Computed values

At the DFT-r2SCAN level, NbAsS2 (R-3m, rhombohedral) shows a formation energy per atom of -0.9 eV/atom.